{"compound": "O-Ti2NbAl", "method": "r2SCAN meta-GGA", "density [g/cm³]": 5.34, "energy above competing phases [meV/atom]": -11, "cohesive energy [eV/atom]": 5.15, "states at Fermi level [per eV per atom]": 0.70}
{"compound": "KSi2P3", "space_group": "C2/c", "method": "r²SCAN+rVV10", "density [g/cm³]": 2.34, "energy above competing phases [meV/atom]": -86, "cohesive energy [eV/atom]": 3.97}
{"compound": "6H-BaGeO3", "space_group": "P63/mmc", "method": "r2SCAN meta-GGA", "density [g/cm³]": 6.89, "energy above competing phases [meV/atom]": 120, "cohesive energy [eV/atom]": 5.27, "observed": "BaGeO3 (hexagonal): density = 4.73 g/cm³"}
{"compound": "CdIn3", "space_group": "Pm-3m", "method": "r2SCAN meta-GGA", "density [g/cm³]": 7.53, "cohesive energy [eV/atom]": 2.04, "states at Fermi level [per eV per atom]": 0.36}
{"compound": "BiCl3", "space_group": "P-3", "method": "r²SCAN+rVV10", "density [g/cm³]": 4.95, "energy above competing phases [meV/atom]": -492, "cohesive energy [eV/atom]": 2.84, "observed": "BiCl3 (Pna21): density = 4.75 g/cm³ (given as specific gravity), cohesive energy = 951.2 kJ/mol (298.15 K, enthalpy of atomisation at 298 K)"}
{"compound": "Cs4Ge2BrCl7", "space_group": "Cm", "method": "r²SCAN+rVV10", "density [g/cm³]": 3.44, "energy above competing phases [meV/atom]": 25, "cohesive energy [eV/atom]": 3.31}
{"compound": "NaTl2GaSb2", "space_group": "Ibam", "method": "r²SCAN+rVV10", "density [g/cm³]": 7.15, "energy above competing phases [meV/atom]": 52, "cohesive energy [eV/atom]": 2.58, "states at Fermi level [per eV per atom]": 0.18}
{"compound": "LiSnN", "space_group": "P63mc", "method": "r2SCAN meta-GGA", "density [g/cm³]": 4.97, "cohesive energy [eV/atom]": 3.45}
{"compound": "LiPt2Hg", "space_group": "P4/mmm", "method": "DFT (PBEsol)", "density [g/cm³]": 16.18, "states at Fermi level [per eV per atom]": 0.47}
{"compound": "KTiO(BO3)", "space_group": "P3", "method": "r2SCAN meta-GGA", "density [g/cm³]": 2.95, "energy above competing phases [meV/atom]": 59, "cohesive energy [eV/atom]": 6.10}
{"compound": "Li3(OH)2I", "space_group": "Pmmn", "method": "r²SCAN+rVV10", "density [g/cm³]": 2.64, "energy above competing phases [meV/atom]": 20, "cohesive energy [eV/atom]": 3.68}
{"compound": "SnWO4", "space_group": "I41/a", "method": "r2SCAN meta-GGA", "density [g/cm³]": 7.05, "energy above competing phases [meV/atom]": 78, "cohesive energy [eV/atom]": 5.71}
{"compound": "Na2Ge2Se5", "space_group": "Cmcm", "method": "r²SCAN+rVV10", "density [g/cm³]": 3.97, "energy above competing phases [meV/atom]": 14, "cohesive energy [eV/atom]": 3.35, "observed": "Na2Ge2Se5 (orthorhombic, first modification): density = 4.071 g/cm³ (X-ray density)"}
{"compound": "CaPdH", "space_group": "Cmcm", "method": "r2SCAN meta-GGA", "density [g/cm³]": 5.14, "energy above competing phases [meV/atom]": 108, "cohesive energy [eV/atom]": 3.43, "states at Fermi level [per eV per atom]": 0.30}
{"compound": "Sc2PdPt", "space_group": "P4/mmm", "method": "r2SCAN meta-GGA", "density [g/cm³]": 9.13, "energy above competing phases [meV/atom]": 20, "cohesive energy [eV/atom]": 5.57, "states at Fermi level [per eV per atom]": 0.57}
{"compound": "YAlSi2", "space_group": "P-3m1", "method": "DFT (PBEsol)", "density [g/cm³]": 3.73, "states at Fermi level [per eV per atom]": 0.28}
{"compound": "MnPt5As", "space_group": "P4/mmm", "method": "r2SCAN meta-GGA", "density [g/cm³]": 16.59, "energy above competing phases [meV/atom]": -6, "cohesive energy [eV/atom]": 5.36, "states at Fermi level [per eV per atom]": 0.40}
{"compound": "ScCrC2", "space_group": "Pmmn", "method": "DFT (PBEsol)", "density [g/cm³]": 5.05, "states at Fermi level [per eV per atom]": 0.36}
{"compound": "LiRhCu", "space_group": "P3m1", "method": "DFT (PBE)", "density [g/cm³]": 7.31, "energy above competing phases [meV/atom]": 54, "cohesive energy [eV/atom]": 3.69, "states at Fermi level [per eV per atom]": 0.76}
{"compound": "defect chalcopyrite HgGa2Te4", "space_group": "I-4", "method": "r²SCAN+rVV10", "density [g/cm³]": 6.34, "energy above competing phases [meV/atom]": -20, "cohesive energy [eV/atom]": 2.75, "observed": "density = 6.42 g/cm³ (direct experimental density, not x-ray)"}
{"compound": "Pd2ZrIn", "space_group": "Fm-3m", "method": "r2SCAN meta-GGA", "density [g/cm³]": 9.75, "energy above competing phases [meV/atom]": -27, "cohesive energy [eV/atom]": 4.82, "states at Fermi level [per eV per atom]": 0.66}
{"compound": "MnCu2P2", "space_group": "P-4m2", "method": "DFT (PBE)", "density [g/cm³]": 5.38, "energy above competing phases [meV/atom]": 230, "cohesive energy [eV/atom]": 3.65, "states at Fermi level [per eV per atom]": 0.64}
{"compound": "HgXe3", "space_group": "P63/mmc", "method": "r²SCAN+rVV10", "density [g/cm³]": 4.75, "energy above competing phases [meV/atom]": 111, "cohesive energy [eV/atom]": 0.20}
{"compound": "Zr2Rh", "space_group": "Fddd", "method": "r2SCAN meta-GGA", "density [g/cm³]": 7.97, "energy above competing phases [meV/atom]": 8, "cohesive energy [eV/atom]": 6.19, "states at Fermi level [per eV per atom]": 1.09}